Simulation summary

H adsorbed on clean Cu(110), coverage 16.7 nm⁻², in-plane supercell area: 0.72 nm2 by r2SCAN+rVV10 (remark: a rebuilt layer, which a real surface needn't reach; from a provisional projection) => initial-state average ICOHP of the back bonds to Cu left unbroken, for surface Cu that gains 3 added H neighbors -0.90 eV, mean ICOHP of the intact Cu–Cu back bonds after modification, for surface Cu bonded to 3 added H -0.67 eV